Simulation summary

r2SCAN predicts that Mg2NF (R-3m) has a ΔE (chalcopyrite − this phase) of 120 meV atom⁻¹.